First-principles data

With r²SCAN+U, we obtain for AlCoMg₃₀O₃₂ [P4/mmm] a shear modulus of 131 GPa, a Young's modulus of elasticity of 313 GPa, a Poisson ratio of 0.19, a ρ of 3.71 g/cm3, a hydrostatic bulk modulus of 168 GPa and an A^U of 0.14.